DFT results

Crystal & Case & Method & B–Cl distance (bond formed in the reaction) [Å] & Mayer bond order for the boron–chlorine bond established in the course of the reaction \\
\hline
intermediate in the gas-phase ligand metathesis RhHCl2 + BH3 → RhH2Cl + BH2Cl & triplet, with both the old and the new bonds, off the path & ωB97X-D3(BJ) & 1.88 & 0.92 \\
intermediate in the gas-phase ligand metathesis TiHCl3 + BH3 → TiH2Cl2 + BH2Cl & singlet state, old and new bonds both present & ωB97X-D3(BJ) & 1.92 & 0.81 \\